zinc-blende ZnSe in F-43m, Ag on Zn's site, charge -1 by DFT (r2SCAN) (remark: such values missed their lab check, which had only other elements) → Se 3d core-electron binding energy shift ΔCEBE referenced to defect-free bulk (initial-state model, mean of 4 atoms at a distance of 2.6 Å from the defect centre) -0.72 eV, Zn 2p core-electron binding energy shift ΔCEBE referenced to defect-free bulk (initial-state model, mean of 11 atoms at a distance of 4.0 Å from the defect centre) -0.40 eV